Computed values

* cubic GaAs, Va_Ga-Be_Ga associate: HSE06 (remark: Be_Ga–v_Ga(0) can rearrange into a lower defect; the host may rearrange around Be_Ga–v_Ga(0); Be_Ga–v_Ga can rearrange into a lower defect; v_Ga can rearrange into a lower defect) E_bind (energy released on pairing) for Fermi energy at the valence band edge 0.27 eV, E_bind (energy released on pairing) for neutral defects 0.27 eV
* V3Se3Te (space group C2/m), statistically disordered mixed crystal: r2SCAN average V–Se bond length 2.60 angstrom, average V–Te bond length 2.74 angstrom
* YNi2Al3(10-10) surface (space group P6/mmm), top layer 2 Al, then Ni: r2SCAN workfunction 4.6 eV
* Ca4MgSi2N6 (space group Fddd), Va_Mg defect: r2SCAN with HSE06 band edges emission linewidth at room temperature for electron capture by the -1 charge state 0.41 eV
* SrGeO3 (space group P-1), Sr_i defect: HSE06 (remark: further charges may be stable) charge-state transition level (2+/+) referenced to the VBM 4.59 eV, charge-state transition level (2+/+) under the CBM 0.66 eV
* ζ-Mn2N, N vacancy hopping, path: the easiest that leads in all three directions: r2SCAN on a learned potential's paths Em (3D) 1.64 eV
* Ca2ZrO4 (space group Pbam), Pm on Ca's site, in the growth that favours it most: r2SCAN with HSE06 band edges (remark: further charges may be stable) formation energy ΔEf with the Fermi level at the center of the bandgap -1.61 eV
* vacancy-ordered double perovskite Rb2TeI6(100) surface (space group P4/mnc), top layer I, then I and Rb2TeI2: r2SCAN+rVV10 displacement of surface iodine atoms away from the middle of the slab -0.03 angstrom
* KZn2(BO3)Cl2 (space group R32), Be_B defect, at the allowed chemical potentials that minimize its formation energy: r2SCAN with HSE06 band edges (remark: further charges may be stable) formation energy ΔEf with the Fermi level at the center of the bandgap 1.50 eV
* YNiSi2(131) surface (space group Cmcm), top layer Ni, then Si: r2SCAN displacement of surface nickel atoms away from the middle of the slab -0.32 angstrom
* DyCoIn5(100) surface (space group P4/mmm), top layer DyCoIn2, then 3 In and, on the other side, top layer 3 In, then DyCoIn2: r2SCAN averaged surface energy E_surf 0.99 J m-2, directionally averaged mean tensile surface stress f 1.8 N/m
* HfZrO4 (space group Pc), W_Hf-La_Zr associate, ordered alloy: r2SCAN charge-state transition level (2+/+) referenced to the VBM -0.15 eV, charge-state transition level (+/0) referenced to the VBM 2.58 eV, acceptor ionization energy (0/-) 3.07 eV, charge-state transition level (-/2-) referenced to the VBM 4.15 eV, charge-state transition level (2-/3-) referenced to the VBM 4.06 eV
* EuGe2 (space group Cmmm), (111) surface, ending in Ge over Eu: r2SCAN workfunction 3.9 eV
* K2SrP4O12 (space group I-4), N on O's site, site 8g at 0.05 0.8 0.57: r2SCAN with HSE06 band edges emission linewidth at room temperature for electron capture by the 0 charge state 0.88 eV
* BaMg2Pt(001) surface (space group Cmcm), top layer Mg, then BaPt: r2SCAN workfunction 3.2 eV
* K2HfF6 (space group Fm-3m), (111) surface, ending in KF3 over Hf: r2SCAN azimuthally averaged tensile surface stress -0.1 N/m